Calculated properties

We ran r2SCAN meta-GGA on YThN2 in P4/mmm and found that its shear elastic modulus is 103 GPa and its Young modulus is 259 GPa.
When the TiSi/BAs (001) interface is calculated with r2SCAN with HSE06 band edges (remark: this method failed a lab check: a barrier's change between two contacts on one III–V crystal; this method failed a lab check: a barrier's change between two nitrides or other such compounds on Si or Ge), the Schottky barrier Φ_n is 0.943 eV and the Schottky barrier Φ_p is 0.818 eV.
We ran r2SCAN meta-GGA on Al2O3 covered by BaTa (remark: a learned potential made the glass; this method failed a lab check: effective work function on HfO₂) and found that its EWF is 3.26 eV.
When EuOsSi2 in P21/m is calculated with r2SCAN meta-GGA, the incompressibility is 123 GPa.
We ran r2SCAN+rVV10 on I4/mmm In(101) on P63/mmc Ta2GaC(0001) and found that its W_sep is 3.20 J/m^2, its shortest nearest-neighbour distance across the interface is 2.93 angstrom and its V_CPD is -1.09 eV.
We ran r2SCAN+rVV10 on TaSe3 (001) [P21/m] on HgIn (01-12) [R-3m] and found that its W_sep is 0.703 J/m^2, its shortest nearest-neighbour distance across the interface is 2.76 angstrom and its V_CPD is 1.63 eV.
We ran r2SCAN with HSE06 band edges on the Mo3Si/AlP (110) interface (remark: this method failed a lab check: a barrier's change between two contacts on one III–V crystal; this method failed a lab check: a barrier's change between two nitrides or other such compounds on Si or Ge) and found that its Schottky barrier Φ_n is 0.641 eV and its Schottky barrier Φ_p is 1.62 eV.
When Pm-3m HoMg(100) on P-6m2 WC(10-10) is calculated with r2SCAN+rVV10, the W_sep is 3.74 J/m^2, the shortest nearest-neighbour distance across the interface is 2.23 angstrom and the V_CPD is -2.46 eV.
We ran r2SCAN+rVV10 on Fm-3m Pt(100) on Fm-3m Th(100) and found that its W_sep is 5.25 J/m^2, its shortest nearest-neighbour distance across the interface is 2.58 angstrom and its V_CPD is 2.17 eV.
We ran r2SCAN+rVV10 with HSE06 band edges on GeAsSe (001) [Pnna]/NaF (100) [Fm-3m] and found that its hole barrier from GeAsSe into NaF is 2.56 eV and its electron barrier from NaF into GeAsSe is -4.00 eV.
We ran r2SCAN+rVV10 on Pt (100) [Fm-3m] on Li3TaO4 (001) [C2/c] and found that its shortest nearest-neighbour distance across the interface is 2.15 angstrom and its interface dipole (ID) is 1.57 eV.
When NiAs (10-10) [P63/mmc] on Te (10-10) [P3121] is calculated with r2SCAN+rVV10 (remark: this method failed a lab check: work of separation), the W_sep is 0.674 J/m^2.